DFT results

- LiAsN2 (I-42d): PBEsol single-crystal elastic constant C13 96.15 GPa, single-crystal elastic constant C33 143.6 GPa, single-crystal elastic constant C44 111.9 GPa, Poisson's ratio νH in the Hill approximation 0.248, longitudinal wave velocity of the polycrystalline aggregate 6.794 km s⁻¹, isotropic aggregate VS 3.933 km s⁻¹
- SrCaHgF6 (Imm2): r2SCAN highest Γ-point phonon frequency of the simulation cell 362.6 cm^-1, energy of mixing ΔE_mix (reference states: Ca2HgF6 and Sr2HgF6, both in space group Immm) 5.529 meV per atom